At the DFT-r2SCAN level, monoclinic Sn2CdNa6 (C2/m) shows a shortest distance from Na to its first shell of neighbours of 3.161 Å and a longest distance from Na to its first shell of neighbours of 4.077 Å. At the MS0 level, tetragonal Co2LaGe2 (I4/mmm) shows a density of states within about 0.4 eV of the Fermi level of 0.494 states/eV per atom. At the PET-OMAD-S (machine-learned potential) level, LiAgInTaTe4 (P222) shows a formation energy of -0.18 eV per atom. At the DFT-r2SCAN level, rhombohedral Zn4Mg3Se7 (R3m) shows an elastic Debye temperature of 265.7 K. According to DFT-PBEsol, Ba4Ta2O9 (P63/m) (-1.2% uniaxial strain along [1-100]) has a static dielectric constant of 17.7. According to r²SCAN+D3(BJ), monoclinic Ga2InTe4 (Pm) has a density of states within about 0.4 eV of the Fermi level of 0.173 states/eV per atom. According to DFT-HSE06, T-phase bismuth ferrite has a computed band gap of 2.98 eV. According to DFT-PBEsol, Mn2Pd5Si (Pbam) (remark: not the ground state) has a net magnetic moment of 1.19 μB per atom. At the mBEEF level, tetragonal PbGe3 (P-4m2) shows a formation energy of 0.16 eV per atom. According to DFT-PBEsol, LaPdMnGe2 (I-4m2) (spins 120° spiral) has a density of states within about 0.4 eV of the Fermi level of 0.565 states/eV per atom and a largest spin moment on one atom of 3.209 μB. At the SCAN level, monoclinic RhSiS (P2_1/c) shows a formation energy of -0.66 eV per atom. At the optB88-vdW level, rhombohedral strontium subnitride (R-3m) shows a density of states within about 0.2 eV of the Fermi level of 0.331 states/eV per atom and a mean Fermi velocity of 4.575 10⁵ m/s. According to DFT-r2SCAN, trigonal SbAlB2P4 (P3m1) has a volume of 17.3 Å³ per atom. At the r²SCAN+rVV10 level, trigonal BiInKH (P3m1) shows an elastic Debye temperature of 178.8 K. According to TM, Sc4SiGe3 (Cm) (Cm order) has a density of states within about 0.4 eV of the Fermi level of 0.505 states/eV per atom. According to DFT-r2SCAN, ZrNiGe4 (P4/mmm) (-1% biaxial strain in the (001) plane) has a strain normal to the (001) plane of 0.905 %.